Simulation summary

Q: What does HSE06 hybrid DFT give for rhombohedral CuInSn(11-20) surface (space group R-3m) (6.7 Å thick film) (remark: doubtful: it includes the strain energy of another functional's geometry)?
A: The surface energy γ is 0.64 J m⁻².

Q: What does PBEsol+SOC give for tetragonal CrIr(110) surface (space group P4/mmm) (5.6 Å thick film) (remark: doubtful: the cells may be in different spin or electronic states, so their differences needn't come from the stated change)?
A: The surface energy γ is 3.38 J m⁻².

Q: What does HSE06 hybrid DFT give for tetragonal Mg6AuZn(100) surface (space group I4/mmm) (11.4 Å thick film) (remark: doubtful: it includes the strain energy of another functional's geometry)?
A: The surface energy γ is 0.76 J m⁻².

Task: estimate the WC result for alpha-rhombohedral B(10-11) surface (12.0 Å thick film) (remark: doubtful: it includes the strain energy of another functional's geometry).
Answer: surface energy γ 2.55 J m⁻²

Task: estimate the r2SCAN meta-GGA result for tetragonal FeRh2Ge(100) surface (space group I4/mmm) (5.9 Å thick film).
Answer: surface energy γ 1.93 J m⁻²

Task: estimate the SevenNet-l3i5 (machine-learned potential) result for orthorhombic RuPdGeSi(100) surface (space group Pmn2_1) (9.4 Å thick film).
Answer: surface energy γ 1.27 J m⁻²

Q: What does PET-MAD-S 1.6 (machine-learned potential) give for the (11-20) surface of ZrIrAs (space group P-6m2) (8.7 Å film)?
A: The surface energy γ is 1.59 J m⁻².

Task: estimate the r2SCAN meta-GGA result for hexagonal ZrTi6Sb6(10-11) surface (space group P6/mmm) (12.9 Å thick film).
Answer: surface energy γ 1.14 J m⁻²

Task: estimate the PET-MAD-S 1.6 (machine-learned potential) result for rhombohedral In3Al2PSb4(11-20) surface (space group R3m) (6.6 Å thick film).
Answer: surface energy γ 0.56 J m⁻²

Q: What does SG4 give for orthorhombic Ba2SrPd(010) surface (space group Immm) (9.1 Å thick film) (remark: doubtful: it includes the strain energy of another functional's geometry)?
A: The surface energy γ is 0.41 J m⁻².

Task: estimate the LAK result for half-Heusler ScNiSb(110) surface (space group F-43m) (12.8 Å thick film) (remark: doubtful: it includes the strain energy of another functional's geometry).
Answer: surface energy γ 1.37 J m⁻²

Task: estimate the DFT (PBEsol) result for the (001) surface of cotunnite-type MnF2 (space group Pnma) (6.9 Å film) (remark: not the ground state; doubtful: the cells may differ in a second way, such as a distortion that only some of them made, so their differences needn't come from the stated change).
Answer: surface energy γ 0.13 J m⁻²

Q: What does HSE06 hybrid DFT give for trigonal Zr2Pd3NiAl2(11-20) surface (space group P3m1) (8.4 Å thick film) (remark: doubtful: it includes the strain energy of another functional's geometry)?
A: The surface energy γ is 1.86 J m⁻².

Task: estimate the r2SCAN meta-GGA result for the (100) surface of YZrGe (space group P4/nmm) (12.4 Å film).
Answer: surface energy γ 1.58 J m⁻²

Task: estimate the HSE06 hybrid DFT result for the (100) surface of Ir8Rh (space group I4/mmm) (8.1 Å film) (remark: doubtful: it includes the strain energy of another functional's geometry).
Answer: surface energy γ 3.35 J m⁻²

Q: What does r2SCAN+D3(BJ)+SOC give for the (100) surface of TaIrZn2 (space group I-4m2) (10.4 Å film)?
A: The surface energy γ is 2.55 J m⁻².

Task: estimate the TM result for monoclinic TiAl6(100) surface (space group C2/m) (9.5 Å thick film) (remark: doubtful: it includes the strain energy of another functional's geometry).
Answer: surface energy γ 1.29 J m⁻²

Q: What does r2SCAN+rVV10 give for monoclinic Sc2Fe2CSn2(010) surface (space group C2/m) (8.4 Å thick film)?
A: The surface energy γ is 1.72 J m⁻².

Q: What does MS0 give for hexagonal Mg5Zn(11-20) surface (space group P-6m2) (9.4 Å thick film) (remark: doubtful: it includes the strain energy of another functional's geometry)?
A: The surface energy γ is 0.76 J m⁻².

Task: estimate the HSE06 hybrid DFT result for the (0001) surface of Mg4Zn3 (space group P63/m) (6.9 Å film) (remark: doubtful: it includes the strain energy of another functional's geometry).
Answer: surface energy γ 0.66 J m⁻²

Q: What does r2SCAN+SOC give for the (10-10) surface of Sc6MoAs2 (space group P-62m) (6.3 Å film)?
A: The surface energy γ is 1.06 J m⁻².

Task: estimate the BEEF-vdW result for tetragonal Nb5Ga3(101) surface (space group I4/mcm) (9.0 Å thick film) (remark: doubtful: it includes the strain energy of another functional's geometry).
Answer: surface energy γ 2.16 J m⁻²

Task: estimate the EAM (force field) result for the (110) surface of Ta5W4Cu (space group P4/mmm) (4.5 Å film).
Answer: surface energy γ 2.15 J m⁻²

Task: estimate the DFT (PBEsol) result for orthorhombic TiCu2(100) surface (space group Cmcm) (15.7 Å thick film).
Answer: surface energy γ 2.41 J m⁻²

Task: estimate the r2SCAN meta-GGA result for rhombohedral CoNi3(11-20) surface (space group R-3m) (4.9 Å thick film).
Answer: surface energy γ 2.55 J m⁻²

Task: estimate the HSE06 hybrid DFT result for trigonal SnGe3C2(11-20) surface (space group P3m1) (3.6 Å thick film) (remark: doubtful: it includes the strain energy of another functional's geometry).
Answer: surface energy γ 0.85 J m⁻²

Q: What does DFT (PBEsol) give for tetragonal MnO2(110) surface (space group I4/m) (13.7 Å thick film) (remark: not the ground state)?
A: The surface energy γ is 0.77 J m⁻².

Task: estimate the vdW-DF2 result for the (100) surface of Ni4Au3 (space group I4/mmm) (6.9 Å film) (remark: doubtful: it includes the strain energy of another functional's geometry).
Answer: surface energy γ 1.05 J m⁻²

Task: estimate the HSE06 hybrid DFT result for the (100) surface of Ru3PtNi2 (space group Pmma) (5.6 Å film) (remark: doubtful: it includes the strain energy of another functional's geometry).
Answer: surface energy γ 2.68 J m⁻²

Q: What does r2SCAN meta-GGA give for the (010) surface of MoRuAl4 (space group Cmmm) (8.5 Å film) (remark: doubtful: it includes the strain energy of another functional's geometry)?
A: The surface energy γ is 1.00 J m⁻².

Q: What does DFT (PBEsol) give for trigonal CsYCdBr6(11-20) surface (space group P312) (10.7 Å thick film)?
A: The surface energy γ is 0.17 J m⁻².

Task: estimate the PET-MAD-S 1.6 (machine-learned potential) result for tetragonal Sr2Ca2Bi2S(100) surface (space group I4/mmm) (7.8 Å thick film).
Answer: surface energy γ 0.74 J m⁻²